| Crystal | Theory | Result |
|---|---|---|
| Σ9(114) grain boundary in Cu with S at interstitial site 1, O at interstitial site 2 and O at the tight substitutional site | PET-MAD (a learned potential) | segregation energy normalised per defect -0.186 eV; grain boundary excess energy 0.355 J/m^2; excess volume per unit area 1.46 Å |
| Σ27(552) grain boundary in Mo, second form, with its roomy atom taken out and S for its tight atom | PET-MAD (a learned potential) | segregation energy normalised per defect -1.34 eV; excess volume per unit area 0.930 Å |
| Cu Σ11(113) grain boundary with O at interstitial site 1 | PET-MAD (a learned potential) | segregation energy normalised per defect -0.484 eV; grain boundary excess energy -0.389 J/m^2; excess volume per unit area 0.656 Å |
| a Σ5(310) grain boundary in W with B in hole 1 and B in hole 2, in a 2-fold cell | PET-MAD (a learned potential) | segregation energy normalised per defect -3.02 eV; grain boundary excess energy -0.899 J/m^2; excess volume per unit area 0.649 Å |
| Cu Σ3(110) twist GB with substitutional S at the open site | PET-MAD (a learned potential) | segregation energy normalised per defect -0.404 eV; excess volume per unit area 0.856 Å |
| Ru (10-15) GB with S at interstitial site 1 and with S and C at the large- and small-volume substitutional sites respectively | PET-MAD (a learned potential) | segregation energy normalised per defect -1.11 eV; grain boundary excess energy 0.0762 J/m^2; excess volume per unit area 1.04 Å |
| a (10-11) grain boundary in Ru with C in hole 3 and O for its tight atom | PET-MAD (a learned potential) | segregation energy normalised per defect -0.648 eV; grain boundary excess energy -1.18 J/m^2; excess volume per unit area 1.27 Å |
| Σ5(310) boundary in Mo with co-segregated C (interstitial positions 1 and 3) and O (small-volume substitutional position) | PET-MAD (a learned potential) | segregation energy normalised per defect -1.90 eV; excess volume per unit area 1.45 Å |
| Σ27(115) grain boundary in Rh with O at interstitial site 1 and substitutional Cl at the loose site | PET-MAD (a learned potential, grain ang: 18, relaxed ang: 12) | segregation energy normalised per defect -1.77 eV; grain boundary excess energy -1.76 J/m^2; excess volume per unit area 1.53 Å |
| a Σ5(210) grain boundary in Ir with Cl for its roomy atom | LDA (Quantum ESPRESSO, on a learned potential's structure) | segregation energy normalised per defect -1.90 eV |
| a (11-23) grain boundary in Ru with O in hole 2 and O in hole 3 | PET-MAD (a learned potential) | segregation energy normalised per defect -1.78 eV; grain boundary excess energy -0.436 J/m^2; excess volume per unit area 0.704 Å |
| (11-24) grain boundary in Ru with a vacancy at the tight site | DFT (r2SCAN) | segregation energy normalised per defect -2.14 eV; grain boundary excess energy 2.27 J/m^2; excess volume per unit area 0.347 Å; area-specific resistance (ASR) 0.7496 fΩ m² |